Computed values

hexagonal GeHfO4 [#186], neutral germanium on the hafnium site (GeHf), cell size N_atoms = 36; r2SCAN; calculated widest band gap in the vicinity of the Fermi level: 4.714 eV; calculated E_gap (HOMO-LUMO): 4.714 eV
wurtzite zinc oxide, nitrogen substitutional on oxygen (NO), 4.17% N substitution; r2SCAN; calculated widest band gap in the vicinity of the Fermi level: 1.020 eV; calculated E_gap (HOMO-LUMO): 0.000 eV; vs experiment: undoped ZnO (adamantine, P63mc): band gap = 3.3 eV (300 K)